Computed values

formula; symmetry; case; theory; remark; result
zinc-blende GaAs; F-43m; cobalt at an interstitial site, charge +1, spin 1, about Td symmetry, nucleus: Co with 4 Ga at 2.57 Å and 6 As at 2.83 Å, part of the defect and with the most spin; PBEsol on HSE06 geometries; not checked against measurements; ⁵⁹Co nuclear quadrupole coupling constant 0.00 MHz
zinc-blende GaP; -; substitutional hafnium impurity at the gallium site, charge -1, spin 1, about C3v symmetry, nucleus: Hf with 4 P at 2.48 to 2.49 Å, part of the defect and with the most spin; r2SCAN on HSE06 geometries; -; site spin magnetisation (Voronoi-cell integration) 0.859 electrons
amorphous Ga-Zn mixed oxide with a molar Ga-to-Zn ratio of 2:1; -; "Zn atom (neighbours O at 1.87, 1.91, 2.03 and 2.05 Å; nearest metal Zn at 2.72 Å; 6.49 Å from the defect) at an O vacancy holding one H (charge 0; as H on metal; the missing O was bonded to 2 Ga and 1 Zn; nearest metals Ga at 1.8 Å, Ga at 1.9 Å, Zn at 3.3 Å, Ga at 3.3 Å and Ga at 3.3 Å)"; r²SCAN; "not checked against measurements; a learned potential made the glass; the structure isn't a minimum in HSE06; it may ionize in a larger cell; the isotropic part lacks core polarization; this form is never the stable one in HSE06"; "isotropic HFCC of ⁶⁷Zn 16.2 MHz; ⁶⁷Zn hyperfine tensor eigenvalue closest to zero 15.3 MHz; ⁶⁷Zn HFC tensor principal value of intermediate magnitude 15.8 MHz; largest-magnitude principal component of the zinc-67 hyperfine interaction 17.3 MHz"
Ge:Mg (Fd-3m, 3.12 at.% substitutional, N_Mg = 1.4×10²¹ cm⁻³); -; periodically repeated neutral dopants, lattice constants fixed at the undoped r2SCAN values, no SOC, L-point conduction band edge; LAK on r2SCAN geometries; the same calculation in HSE06 missed its lab check; "optical band gap widening of the undoped host with the same number of holes in the rigid-band model 1.239 eV; rigid-band m*_opt of the dopant-free host at matched hole concentration 0.372 m_e; unscreened ħω_p (undoped host, rigid bands, same hole concentration) 3.18 eV"
gas-phase ion-pair formation e⁻ + GaMe(NMe2)2 → GaMe(NMe2)⁻ + NMe2⁺ (rearranged) + e⁻; -; -; PBE0-D3(BJ)//ωB97X-D3(BJ); not checked against measurements; thermochemical threshold at 0 K 7.75 eV
4H-SiC; -; complex formed by a carbon-on-silicon antisite and a substitutional magnesium impurity at the silicon site, 4H polytype, charge -2, C1 symmetry, local vibrational mode: the 2nd highest of 4, mostly of atoms other than the defect's C, in a phonon gap; r²SCAN; its lab check passed, but had no case like this; harmonic isotopic shift Δν relative to ¹²C on ¹³C labeling of the defect's C atom -2.5 cm⁻¹
reaction Ir(acac)(CO)2(g) + 27/2 O3(g) → Ir(s) + 7 CO2(g) + 27/2 O2(g) + 7/2 H2O(g); -; acac: acetylacetonate; CCSD(T) with measured sublimation enthalpies; -; 298 K reaction enthalpy -51.14 eV
O vacancy with added F near the interface of monoclinic HfO2(001) on amorphous SiO2; -; distance to interface 2 = 0.8 Å, in m-HfO2; HISS; "one site in one model; the same calculation in HSE06 missed its lab check"; Fermi level above the monoclinic HfO2 VBM at which charge states +1 and 0 have equal formation energy 5.78 eV
OH-terminated α-cristobalite SiO2(101) with 4.9 OH nm⁻² as single silanols; -; reaction O-H* + GeCl4 + NMe3 → O-GeCl3* + NMe3·HCl (first ligand exchange), 1.63 nm² surface cell; r2SCAN+rVV10; -; final-state Ge–O bond length (new bond) 1.73 Å
amorphous In-Ga-Zn-O (In:Ga:Zn = 1:1:2); -; "Zn atom (bonded to 4 O; 2.43 Å from the defect) at interstitial H (charge +1; as a hydroxyl; nearest metals Zn at 2.4 Å, In at 2.6 Å, In at 2.7 Å, Zn at 2.9 Å and Zn at 3.0 Å)"; HSE06 on r2SCAN geometries; "such values missed their lab check; a learned potential made the glass; the sign means little, as η is near 1"; ⁶⁷Zn quadrupole coupling C_Q (eQV_zz/h) -16.8 MHz
amorphous In-Zn mixed oxide with a molar In-to-Zn ratio of 1:3; -; "H atom (neighbours Zn at 1.68 Å (which has 3 O), In at 1.86 Å (6 O), Zn at 2.24 Å (4 O); nearest O at 2.40 and 2.41 Å) at interstitial H (charge -1; as H on metal; nearest metals Zn at 1.7 Å, In at 1.9 Å, Zn at 2.2 Å, In at 2.5 Å and Zn at 2.9 Å)"; HSE06 on r2SCAN geometries; "such values missed their lab check, which had only other elements; a learned potential made the glass; usually not the lowest form at this charge"; "²H C_Q 0.051 MHz; electric field gradient asymmetry parameter 0.62"
reactant complex of the gas-phase protolysis TaH3Cp2 + HBr → TaH3CpBr + CpH; -; total electron spin 0; ωB97X-D3(BJ); -; "distance between the H and C atoms that become bonded in the reaction 2.74 Å; Mayer bond order (MBO) of the H–C bond created during the reaction 0.00"
hexagonal Hf; P6_3/mmc; iridium diffusion via vacancies, occupying the Hf lattice site, associated with a missing Hf atom; RPBE on r2SCAN geometries; the same calculation in r2SCAN missed its lab check on differences between solutes; "intrinsic diffusion activation energy (equilibrium vacancies) 2.93 eV; extrinsic diffusion activation energy (fixed vacancy concentration) 0.68 eV"
the aqueous cleavage of the Si-H bond of Si(OH)3-H by water (helped by NH3); -; 3 further explicit waters, etchant at 1 mol/L, associative path; PBE0-D3(BJ)/SMD//B3LYP-D4; "this method missed its lab check; the change with temperature is unreliable"; log10 k (Eyring, per bond, k in s⁻¹, 80 °C, 1 M etchant) 0.9
reaction Rh(cod)(Cp)* → Rh(Cp)* + cod* on Rh(111) precovered with 1.3 (Cp) per nm²; -; 1.57 nm² cell, cod: 1,5-cyclooctadiene; rev-vdW-DF2; "this method missed its lab check on clean surfaces' barriers; DFT didn't follow the whole path; the clean surface's value is doubtful"; coverage-induced shift of the transition-state energy from its clean-surface value, both relative to the gas phase 0.30 eV
amorphous In-Ga-Zn oxide (In:Ga:Zn = 2:1:3); -; "O atom (bonded to 4 Zn; 2.67 Å from the defect) at interstitial H (charge -1; as H on metal; nearest metals Zn at 1.7 Å, Zn at 1.8 Å, Zn at 1.9 Å, Ga at 3.5 Å and In at 3.5 Å)"; r²SCAN; "such values missed their lab check; a learned potential made the glass; usually not the lowest form at this charge; includes a lasting rearrangement of the glass; the sign means little, as η is near 1"; "C_Q(¹⁷O) 2.07 MHz; electric field gradient asymmetry parameter 0.91"
N_O substitutional defect near the Al2O3/Al0.25Ga0.75N(0001) interface; -; 1.0 Å into amorphous Al2O3 from interface 1, Ga face (0001) of Al0.25Ga0.75N against Al2O3, site bonded to 2 Al + 1 Ga; TASK; "one site in one model; a metastable level in HSE06; the glass itself may hold the carrier; includes a wider rearrangement of the stack; not converged with the cell's size; the same calculation in HSE06 missed its lab check"; ε(+2/+1) − E_VBM, Al0.25Ga0.75N 0.84 eV
hexagonal WC; P-6m2; titanium at an interstitial site; RPBE on r2SCAN geometries; not checked against measurements; E_sol(Ti) vs. bulk Ti 9.35 eV
the gas-phase abstraction Ti(N(CH3)2)2Cl2 + SiCl3 → Ti(N(CH3)2)2Cl + SiCl4; -; -; ωB97M-V//ωB97X-D3(BJ); -; "Eckart transmission coefficient for the highest-energy transition state at 100 °C 1; Eckart transmission coefficient for the highest-energy transition state at 200 °C 1; Eckart transmission coefficient for the highest-energy transition state at 300 °C 1; Eckart transmission coefficient for the highest-energy transition state at 400 °C 1"
hexagonal NbN; P-6m2; iron diffusion via vacancies, occupying the N lattice site, associated with a missing N atom; r²SCAN; -; "Bader atomic charge of iron in the transition-state configuration -1.12 e; magnetic moment of Fe at the transition state 0 μ_B; transition-state relaxation volume 11.4 Å^3; closest Fe-N contact in the saddle-point configuration 2.07 Å; closest Fe-Nb contact in the saddle-point configuration 2.21 Å"
AlH(CH3)2* ⟶ AlH(CH3)* + CH3* on Al/Ni-terminated NiAl(110) with a Cp areal density of 3.7 per nm²; -; 1.64 nm² surface supercell; optB88-vdW//rev-vdW-DF2; "the same calculation in rev-vdW-DF2 missed its lab check on clean surfaces' barriers; the barrier may be far too high, as the path may not begin at the reactant's lowest pose"; Ea,rev (from separately adsorbed products) 0.38 eV
zinc blende AlN co-doped with 12.5% Be and 12.5% Ti on the cation sites; -; fully relaxed, single Al36Be6Ti6N48 SQS; HSE06 on r2SCAN+rVV10 geometries; this method missed its lab check; calculated bandgap (counting any defect levels) 3.35 eV
reaction Ti(C6H6)2* → Ti(cyclo[CCHCHCHCHCH])(C6H6)* + H* on Si-terminated C54-TiSi2(111) precovered with 5.5 I per nm²; -; 1.82 nm² surface supercell; harmonic transition-state theory on r2SCAN+rVV10//rev-vdW-DF2; "the same calculation in rev-vdW-DF2 missed its lab check on clean surfaces' barriers; the barrier may be too low, as DFT didn't follow the whole path; may be too fast, as any rise to the separated fragments isn't counted"; "base-10 logarithm of the forward reaction rate constant in s⁻¹ at 200 °C 3.3; base-10 logarithm of the forward reaction rate constant in s⁻¹ at 300 °C 4.9; base-10 logarithm of the forward reaction rate constant in s⁻¹ at 400 °C 5.9"
C interstitial near the nitrided SiO2/4H-SiC interface on the polar faces; -; 2.2 Å into the amorphous SiO2 from interface 2, the C face, (000-1), of 4H-SiC against nitrided SiO2, bonded to 1 O + 1 Si at charge +2, bonded to 1 O + 2 Si at charge -2; HSE06; "one site in one model; includes a wider rearrangement of the stack; its rebonding leaves an atom further out short of a bond; the defect moves or rebonds away from this site; not converged with the cell's size; this method missed its lab check"; "effective correlation energy U for defect charge q = 0 2.91 eV; effective correlation energy U for defect charge q = -1 -0.18 eV"
clean arsenic-terminated silicon (001) surface, 2×1; -; reaction N (adatom) + As (top layer) → N (top layer) + As (adatom) (incorporation of an adatom), surface cell area 2.36 nm²; r2SCAN+rVV10; -; "average distance from the N adatom to its bonded host neighbors 1.81 Å; mean length of the bonds between nitrogen in the uppermost layer and neighbouring host atoms 1.83 Å"
amorphous In-Zn oxide (In:Zn = 1:2); -; Zn atom (bonded to 4 O at 1.95 to 2.01 Å), defect-free, quenched sample 6; r2SCAN with semicore states; "such values missed their lab check; a learned potential made the glass; the sign means little, as η is near 1"; ⁶⁷Zn quadrupole coupling C_Q (eQV_zz/h) -6.9 MHz
monoclinic ZrO2; -; complex formed by a substitutional lanthanum impurity at the zirconium site and a substitutional nitrogen impurity at the oxygen site, charge -1, spin 1/2, on the O site with 4 Zr at a mean 2.21 Å, about C1 symmetry, nucleus: N with 3 Zr at 2.19 to 2.28 Å and 1 La at 2.44 Å, part of the defect and with the most spin; HSE06; this charge is never the stable one; p-orbital spin population in the atom's PAW sphere 0.522 electrons
orthorhombic IrSi; Pnma; interstitial aluminum diffusion, lattice constants ordered as b < a < c; RPBE on r2SCAN geometries; not checked against measurements; "activation energy for migration in the [010] direction 0.48 eV; migration barrier within the (100) plane 0.76 eV; migration barrier in all three dimensions 1.34 eV; solution energy at the highest saddle point, relative to bulk Al 1.66 eV"
rhombohedral InGaZnO4 (R3m) with Sb substituting for 25% of the Zn (3.1×10²¹ dopants per cm³); -; crystal with Ga and Zn in different layers, neutral dopants repeated periodically, lattice constants of the undoped crystal (r2SCAN), site symmetry 1, SOC excluded; HSE06 on r2SCAN geometries; "not checked against measurements; the host is distorted throughout the cell; another form is close in energy, and other methods may prefer it"; "Fermi level position above the conduction band edge of the undoped host in the rigid-band approximation (RBA) at the same electron count 2.006 eV; electronic density of states at EF from the undoped band structure, rigidly filled with the same number of conduction electrons 3.2e+21 per eV per cm³"
SiO2/Si(001) under 1.5% biaxial compressive strain; -; "interstitial O (charge 0; 0.1 Å into the Si from the interface; nearest its centre are O at 0.0 Å, Si at 1.6 Å and Si at 1.6 Å) in a stack"; PBEsol on HSE06 geometries; "atoms' shifts narrowly missed their lab check; one small model of the interface"; "initial-state Si 2p BE shift due to the defect for the atom with the lower of 2 distinct values 1.6 Å from its center 0.35 eV; defect-induced initial-state Si 2p binding-energy shift for one atom 1.6 Å from the defect center (higher-valued of 2 site types at that distance) 0.62 eV; initial-state O 1s binding energy shift due to the defect, for a single atom 2.6 Å from the defect centre -0.01 eV; defect-induced initial-state O 1s binding-energy shift averaged over 2 atoms 2.7 Å from the defect center 0.11 eV; initial-state Si 2p binding energy shift due to the defect, for a single atom 3.2 Å from the defect centre -0.22 eV; initial-state O 1s binding energy shift due to the defect, for a single atom 3.3 Å from the defect centre 0.00 eV"
hexagonal MoP; P-6m2; yttrium diffusion via vacancies, occupying the Mo lattice site, associated with a missing Mo atom; PBEsol on r2SCAN geometries; "the same calculation in r2SCAN missed its lab check; a structure wasn't relaxed in its final electronic state"; extrinsic diffusion activation energy (fixed vacancy concentration) 3.92 eV
HfO2; Pca21; Ti on Hf's site next to interstitial O, charge -1, spin 1/2, about C1 symmetry; HSE06; "this charge is never the stable one; the electron may be partly the host's own"; "summed spin population Σρ(Hf) -0.01 electrons; summed spin population Σρ(O) 1.03 electrons; summed spin population Σρ(Ti) -0.02 electrons"